* InTlF6 in R-3: HSE06 (remark: doubtful: it includes the strain energy of another functional's geometry) formation energy -2.25 eV per atom
* Ba<sub>3</sub>SiF<sub>2</sub> in Immm: HSE06 (remark: doubtful: it includes the strain energy of another functional's geometry) formation energy -1.95 eV per atom
* V3Cr3Sb2 in R32: r2SCAN (remark: doubtful: a missing or small moment may come from starting with too little spin, or none) formation energy 0.05 eV per atom
* TiSn<sub>2</sub>S<sub>3</sub>Se<sub>3</sub> in R3: r²SCAN+D3(BJ) formation energy -0.75 eV per atom
* Sn<sub>5</sub>S<sub>2</sub>SeTe<sub>2</sub> in R-3m: PET-MAD-S 1.6 (machine-learned potential) formation energy -0.35 eV per atom
* Na<sub>4</sub>Ga<sub>3</sub>Ge in Pmm2: AM05 (remark: doubtful: it includes the strain energy of another functional's geometry) formation energy 0.02 eV per atom
* PdSe<sub>5</sub> in C2/m: WC (remark: doubtful: it includes the strain energy of another functional's geometry) formation energy -0.13 eV per atom
* YLuNi<sub>2</sub>In<sub>4</sub> in Amm2: MACE-MPA-0 (machine-learned potential) formation energy -0.42 eV per atom
* Mg<sub>3</sub>HgSe<sub>2</sub>Te<sub>2</sub> in Amm2: PBEsol formation energy -0.79 eV per atom
* Nb<sub>6</sub>GaSn in Pm-3: r2SCAN formation energy -0.21 eV per atom
* Ru<sub>3</sub>PtPdNi<sub>7</sub> in Pmmm: SevenNet-l3i5 (machine-learned potential) formation energy 0.12 eV per atom
* Cu<sub>3</sub>AsS<sub>4</sub> in Pm: PBEsol formation energy -0.17 eV per atom [experiment: Cu3AsS4 (phase not stated): formation enthalpy -172.2 kJ/mol, or -0.2231 eV/atom (298 K, EMF)]
* ordered RuSi<sub>1.5</sub>Ge<sub>0.5</sub> in Pn-3m: PBEsol formation energy -0.21 eV per atom
* BaCu2O3 in Cmmm: r2SCAN formation energy -1.50 eV per atom
* MgHf3N4 in Pm-3m: r2SCAN formation energy -1.82 eV per atom
* SrAg<sub>2</sub>SnS<sub>3</sub>Se in P2<sub>1</sub>: SevenNet-0 (machine-learned potential) formation energy -0.72 eV per atom